Simulation summary

ZrTiN [Pmmn], (100)-oriented surface, film 9.5 angstroms in thickness; optB86b-vdW; work function: 3.2 eV
ZrGa2-type TiAl₂, Na_Ti, 1 in every 12 substituted; HSE06 hybrid DFT; substitution energy: 2.7 eV
Na₃InCl₆ [R3̄], Br_Cl, 1 in every 18 substituted; HSE06 hybrid DFT; substitution energy: 0.4 eV
In4AlP4Sb [I-4m2]; MS0 (remark: doubtful: it includes the strain energy of another functional's geometry); energy of formation: -0.3 eV per atom
CaAuAl₂ [Cmcm], (001)-oriented surface, film 3.5 angstroms in thickness; r2SCAN meta-GGA; mean distance to the nearest neighbour: 2.665 Å; distance between the film's outermost nuclei: 2.570 Å; shortest distance between two atoms: 2.570 Å
Y₅Au₄Al [P4/mmm]; DFT (PBEsol); bulk modulus: 89 GPa
V2RhPt [Cmmm], neutral Pt-on-Rh antisite, 32-atom cell; HSEsol; density of states within about 0.4 eV of the Fermi level: 0.626 states/eV per atom
Mg₄Pd₆BiSb [C2/m]; DFT-LDA (remark: doubtful: it includes the strain energy of another functional's geometry); energy of formation: -0.6 eV per atom
FePt₂Cu [Pmmm], Ru_Fe, 1 in every 8 substituted; GAM; density of states within about 0.4 eV of the Fermi level: 0.805 states/eV per atom; spin polarisation near the Fermi level: -2.78 %; net spin moment of the cell: 1.577 μB; largest spin moment on one atom: 3.347 μB
CaWO₄ [I4₁/a], (101)-oriented surface, film 9.5 angstroms in thickness; HSE06 hybrid DFT; surface energy: 0.6 J/m²
Ti₈AlSb₂ [C2/m], (110)-oriented surface, film 11.8 angstroms in thickness; MS-PBEl; work function: 3.5 eV
PbSbO₂I [P2₁/m], (110)-oriented surface, film 11.0 angstroms in thickness; PBEsol+D3(BJ); electron affinity: 3.6 eV
ordered Hf₀.₅Zr₀.₅Zn₂ [Immm], (100)-oriented surface, film 6.4 angstroms in thickness; DFT (PBEsol); work function: 4.5 eV
Ba₅Sr₃Ca₂Zn₂ [Imm2]; DFT-LDA; calculated band gap: 0.0 eV
ScHfIrCo [F4̄3m], neutral Heᵢ, relative to the pure elements, supercell of 32 atoms; r2SCAN meta-GGA; defect formation energy: 4.1 eV
BeHg₄Te₅, (010) slab, about 9 Å thick, orientation given in the ordered crystal's axes, with selenium in place of the outermost tellurium; GAM; ionization potential: 5.1 eV